Simulation summary

crystal	symmetry	system	theory	remark	result
Sc5Co2	C2/c	(001) surface, 15.8 Å film	SOGGA	-	N(E) within ~0.2 eV of EF 1.128 states/eV per atom
Mg2PdAl	P63/mmc	-	v2-sregTM	-	N(E) within ~0.2 eV of EF 0.319 states/eV per atom
TaMo10	C2/m, No. 12	(100) surface plane, 11.2 Å thick film	DFT-PBEsol	-	N(E) within ~0.2 eV of EF 0.787 states/eV per atom
orthorhombic nickel diselenide	-	(100) surface plane, 7.3 Å thick film	DFT-r2SCAN	-	N(E) within ~0.2 eV of EF 0.816 states/eV per atom
In3Cu2Co2Sb3	P3m1, No. 156	-	BEEF-vdW	-	N(E) within ~0.2 eV of EF 0.470 states/eV per atom
Ti3W4	-	(0001) surface slab, around 13 Å thick, {111} surface in the parent cubic setting, substitutional Ta on the outermost W sites	DFT-HSE06	-	N(E) within ~0.2 eV of EF 0.925 states/eV per atom
WMoTe4	Pmn21, No. 31	2D sheet, 2 layers thick	r²SCAN+D3(BJ)	-	N(E) within ~0.2 eV of EF 0.158 states/eV per atom
MgSc3Ru2	P4/mmm, No. 123	-	HISS	doubtful	N(E) within ~0.2 eV of EF 0.507 states/eV per atom
LaAuAs	P3m1	(11-20) surface, 8.8 Å film	DFT-PBEsol	-	N(E) within ~0.2 eV of EF 0.433 states/eV per atom
FePd6Zn5	C2/m, No. 12	(100) surface plane, 19.6 Å thick film	DFT-HSE06	-	N(E) within ~0.2 eV of EF 0.233 states/eV per atom; spin polarisation in the vicinity of the Fermi level 5.34 %; maximum site-projected spin moment 3.588 Bohr magnetons
RhGa4	P-421c, No. 114	(001) surface plane, 6.5 Å thick film	optB88-vdW	-	N(E) within ~0.2 eV of EF 0.504 states/eV per atom
AuCu2Zn	Pmm2, No. 25	(110) surface plane, 8.7 Å thick film	DFT-r2SCAN	doubtful	N(E) within ~0.2 eV of EF 0.304 states/eV per atom
Mg2HfZn3	-	(101) surface slab, around 12 Å thick, {310} surface in the parent cubic setting, substitutional Ca on the outermost Mg sites	DFT-HSE06	-	N(E) within ~0.2 eV of EF 0.433 states/eV per atom
Pt4PdCu4	I4/mmm, No. 139	(110) surface plane, 11.3 Å thick film	TM	-	N(E) within ~0.2 eV of EF 0.883 states/eV per atom
Sc2NO	C2/c, No. 15	(001) surface plane, 6.7 Å thick film	r²SCAN+D3(BJ)	-	N(E) within ~0.2 eV of EF 0.314 states/eV per atom
YAl	Cmcm	(001) surface, 11.0 Å film	DFT-PBEsol	-	N(E) within ~0.2 eV of EF 0.858 states/eV per atom
YCuAs2	I4/mmm, No. 139	(100) surface plane, 7.7 Å thick film	DFT-HSE06	-	N(E) within ~0.2 eV of EF 0.239 states/eV per atom
BaMgAg2In	I-4m2, No. 119	(100) surface plane, 9.0 Å thick film	GAM	-	N(E) within ~0.2 eV of EF 0.535 states/eV per atom
Sc3FeC4	Immm, No. 71	(100) surface plane, 5.0 Å thick film	DFT-r2SCAN	-	N(E) within ~0.2 eV of EF 0.466 states/eV per atom; spin polarisation in the vicinity of the Fermi level 11.53 %; maximum site-projected spin moment 2.257 Bohr magnetons
Ag9Cu	P4/m, No. 83	-	SCAN+rVV10	-	N(E) within ~0.2 eV of EF 0.260 states/eV per atom
NbV4Pt5	P4/mmm	(101) surface, 10.7 Å film	DFT-HSE06	doubtful: the cells may differ in a second way, such as a distortion that only some of them made, so their differences needn't come from the stated change	N(E) within ~0.2 eV of EF 0.582 states/eV per atom
V3Ru5	Pbam, No. 55	(100) surface plane, 10.4 Å thick film	DFT-HSE06	-	N(E) within ~0.2 eV of EF 0.391 states/eV per atom
LaRuSn	-	(001) surface slab, thickness: approx. 10 Å, indexing: ordered cell, substitution: Lu for outermost La	DFT-PBEsol	-	N(E) within ~0.2 eV of EF 0.679 states/eV per atom
Fe	Fm-3m	(111) surface, 5.9 Å film	rMS-RPBEl	-	N(E) within ~0.2 eV of EF 1.345 states/eV per atom; spin polarisation in the vicinity of the Fermi level -75.76 %
Mn2Fe2Co	R-3m, No. 166	-	vdW-DF3-opt1	-	N(E) within ~0.2 eV of EF 1.499 states/eV per atom
PtAg	P-3m1, No. 164	(10-11) surface plane, 9.3 Å thick film	r²SCAN+SOC	-	N(E) within ~0.2 eV of EF 0.745 states/eV per atom
Mg2Ag2In	P4/mbm, No. 127	(100) surface plane, 11.3 Å thick film	DFT-HSE06	doubtful	N(E) within ~0.2 eV of EF 0.276 states/eV per atom
B2 CaPd	-	(110) surface plane, 14.7 Å thick film	DFT-HSE06	-	N(E) within ~0.2 eV of EF 0.305 states/eV per atom
Hf6AlN	R-3, No. 148	(11-20) surface plane, 4.1 Å thick film	DFT-r2SCAN	-	N(E) within ~0.2 eV of EF 0.917 states/eV per atom
Fe5PtPdNi3	P4mm	(110) surface, 7.3 Å film	DFT-HSE06	-	N(E) within ~0.2 eV of EF 0.307 states/eV per atom; spin polarisation in the vicinity of the Fermi level -22.25 %; maximum site-projected spin moment 3.534 Bohr magnetons
Ni2In3	P-3m1	-	DFT-HSE06	-	N(E) within ~0.2 eV of EF 0.259 states/eV per atom
cubic dizirconium carbide	-	(001) surface plane, 9.3 Å thick film	DFT-PBEsol	-	N(E) within ~0.2 eV of EF 0.632 states/eV per atom